Within optPBE-vdW, GeNi₅ in Cmmm, #65 is found to have a magnetic moment per atom of 0.11 μ_B/atom.

Within MACE-MPA-0 (machine-learned potential), Au₂EuMg₂ in I4/mmm, #139 is found to have a bulk modulus K of 51 GPa.

Within r2SCAN, ZnHF in Pmn21 (on the lattice of MgHF) is found to have a strong-absorption onset (α = 10 μm⁻¹) of 3.603 eV, a reflectance R at λ = 589 nm of 12.43 %, a refractive index at 589 nm of 2.089, an imaginary part of the refractive index at 589 nm of 0.000, a refractive index at 193 nm of 1.711 and an imaginary part of the refractive index at 193 nm of 0.729.

Within HSE06, CaF2 in Fm-3m (+0.5% uniaxial strain along [111]) is found to have a me* of 0.55 m0.